thallium copper tin selenide Tl2Cu2SnSe4 (Fmm2), (110) surface, 8.0 Å thick film
functional: HISS
calculated band gap: 1.86 eV

θ-TaN
functional: HSEsol
density of states within about 0.4 eV of the Fermi level: 0.025 states/eV per atom

TiNb3C3 (R3m), (11-20) surface, 7.7 Å film
functional: DFT (PBEsol)
density of states within about 0.2 eV of the Fermi level: 0.694 states/eV per atom

W-Cu-Al compound WCuAl (P3112), (0001) surface, 4.2 Å thick film
functional: DFT (r2SCAN)
surface energy: 1.78 J/m²

SiSe2 (I-42d)
functional: GLLB-SC
calculated band gap: 4.18 eV
observed: SiSe2 (phase not stated): band gap 2.4 eV

lithium tungsten fluoride Li2WF6 (P-31m), neutral O_i, supercell size: 27 atoms
functional: SCAN+rVV10
density of states within about 0.4 eV of the Fermi level: 0.557 states/eV per atom

HfGeTe(100) slab (P4/nmm), 7.7 Å thick film
functional: DFT (PBEsol)
density of states within about 0.2 eV of the Fermi level: 0.295 states/eV per atom

Cr5Te6Se2 (C2/m)
functional: DFT (PBEsol)
density of states within about 0.4 eV of the Fermi level: 0.432 states/eV per atom
spin polarisation near the Fermi level: 66.98 %
largest spin moment on one atom: 2.933 μB

nickel silicide Ni5Si, (010)-cut slab, about 11 Å thick, with cobalt in place of the outermost nickel
functional: DFT (r2SCAN)
magnetic moment: 0.60 μB per atom

α-TiCl3, nanosheet, 2-layer
functional: r²SCAN+rVV10
magnetic moment: 0.25 μB per atom

ordered FeSi0.75Ge0.25 (Im-3m)
functional: DFT (LDA)
remark: doubtful: it includes the strain energy of another functional's geometry
formation energy: -0.52 eV per atom

K-Na-Tl compound K8Na3Tl13 (R-3m), neutral Na_Tl (next to 5 K, 1 Na and 6 Tl), supercell size: 24 atoms
functional: r²SCAN+SOC
density of states within about 0.4 eV of the Fermi level: 0.342 states/eV per atom

hafnium zirconium chromium nitride HfZr2Cr2N5 (C2/m), (100) surface, 10.4 Å thick film
functional: DFT (PBEsol)
density of states within about 0.2 eV of the Fermi level: 0.436 states/eV per atom
spin polarisation near the Fermi level: 24.28 %

AgCu7 (Cmmm)
functional: hybrid DFT (HSE06)
density of states within about 0.4 eV of the Fermi level: 0.219 states/eV per atom

strontium bismuth selenide Sr3Bi2Se6 (R-3m), Ge_Bi, substitution level 1/6
functional: rVV10
remark: doubtful: the moment doesn't fit the electron count, so bands are partly filled on this k-mesh
net spin moment of the cell: 0.875 μB
largest spin moment on one atom: 0.125 μB

strontium scandium oxide SrSc2O4 (Cmcm), Pb_Sc, substitution level 1/12
functional: DFT (PBEsol)
substitution energy: 7.54 eV

Au-Cu-In-Sn compound Au2Cu3InSn6 (R-3)
functional: optPBE-vdW
density of states within about 0.4 eV of the Fermi level: 0.389 states/eV per atom

Sr-Zn-Ga compound Sr2ZnGa2 (C2/m)
functional: DFT (r2SCAN)
volume: 26.3 Å³ per atom

scandium bismuth sulfide Sc4BiS2 (P21/m), neutral Bi_Sc (4-fold site), 28-atom simulation cell, with respect to the elemental phases
functional: DFT (PBEsol)
formation energy: 3.57 eV

PtCd4 (I4/m)
functional: DFT (r2SCAN)
volume: 18.9 Å³ per atom

NbCu2 (P6/mmm)
functional: hybrid DFT (HSE06)
remark: doubtful: it includes the strain energy of another functional's geometry
formation energy: 0.04 eV per atom

Ti2ZrMoSe7Te (Pm)
functional: r²SCAN-L
density of states within about 0.4 eV of the Fermi level: 0.496 states/eV per atom

Y-Ni-Zn-Al compound Y3NiZn2Al3 (P-62m), (10-10) surface, 6.0 Å thick film
functional: DFT (r2SCAN)
calculated band gap: 0.00 eV

calcium bismuth sulfide Ca2BiS (R-3m), (11-20) surface, 4.0 Å thick film
functional: DFT (r2SCAN)
surface energy: 0.64 J/m²